First-principles data

r2SCAN gives interstitial carbon complexed with boron at the silicon position (C(i)–B(Si)) in 4H-SiC (4H polytype, charge +1, Cs symmetry, local vibrational mode: the highest of 5, shared by the defect's B and C) a ¹²C→¹³C isotope shift of the harmonic frequency for the defect's C atom of -26.9 cm-1 and a Δω_harm (¹¹B→¹⁰B at defect B) of 32.9 cm-1.